Simulation summary

Formula, Space group, Case, Method, Result
cubic Ge, Fd-3m, "compressed along the [100] axis, cell otherwise free to relax", r2SCAN, ε_trans along [010] at ε_axial = −12% 4.2 %; ε_trans along [010] at ε_axial = −14% 5.1 %; ε_trans along [010] at ε_axial = −16% 6.1 %; ε_trans along [010] at ε_axial = −18% 7.0 %; ε_trans along [010] at ε_axial = −20% 8.1 %; ε_trans along [010] at ε_axial = −22% 9.1 %
AlN, P63mc, "ordered alloy formed by replacing 1 out of every 6 Al atoms with B, hexagonal wurtzite, P31m-symmetric Al5BN6 cell with no net charge, stretched along [0001], free of lateral and shear stress", r2SCAN, transverse strain perpendicular to the loading direction and to [2-1-10] at 8.8% tensile strain -1.2 %